Computed values

Fr4OCl2 [I4/mmm, no. 139]; PET-MAD-S 1.6 (machine-learned potential); shear modulus (VRH average): 7.02 GPa; Young's modulus (Voigt–Reuss–Hill average): 18.80 GPa; stiffness matrix element C11: 37.94 GPa; stiffness matrix element C12: 7.42 GPa; stiffness matrix element C13: 13.94 GPa; stiffness matrix element C33: 28.19 GPa